Simulation summary

| compound | system | functional | remark | result |
|---|---|---|---|---|
| hydroxylated monoclinic ZrO2 (-111) surface with a bridging OH density of 4.5 nm⁻² | reaction O-[C3H9Si]* + Ru(EtCp)2 → O-Ru(EtCp)* + [C3H9Si]EtCp (Ru(EtCp)2 = bis(ethylcyclopentadienyl)ruthenium) at a full inhibitor layer of (dimethylamino)trimethylsilane (bound by SiMe3(NMe2) + H* → SiC3H9* + C2H7N; 3.0 per nm²), less one molecule per cell,, lateral cell area: 1.33 nm² | optB88-vdW//r2SCAN+rVV10 | not checked against measurements; from a constrained structure, not a true saddle | saddle-point energy relative to the isolated reactants 3.84 eV; barrier height measured from the adsorbed state 5.04 eV |
| a-SiO2 (4.1 OH/nm²) | reaction O-H* + MoO2Cl2 → O-MoO2Cl* + HCl at a full inhibitor layer of (diethylamino)trimethylsilane (bound by SiMe3(NEt2) + H* → SiC3H9* + C4H11N; 2.8 per nm²), less one molecule per cell,, lateral cell area: 1.45 nm² | ωB97M-V//r2SCAN+rVV10 | not checked against measurements; one patch of a glass that a learned potential made; the slab has a lower form | saddle-point energy relative to the isolated reactants 0.31 eV; barrier height measured from the adsorbed state 0.92 eV; reaction energy with the products still adsorbed, referenced to the separated reactants -0.31 eV; energy of the separated products relative to the separated reactants 0.08 eV |